Within RPBE, the (001) facet of orthorhombic Ga4Co5Ge [P212121] is found to have an adsorption energy of H by RPBE of -0.20 eV, an adsorption energy of Cl by RPBE of -0.81 eV and an adsorption energy of H less that of Cl by RPBE of 0.61 eV.

Within RPBE, the (0001) facet of hexagonal Zr6In2C3Se6 [P63/m] (slab: large) is found to have an adsorption energy of H by RPBE of 0.90 eV.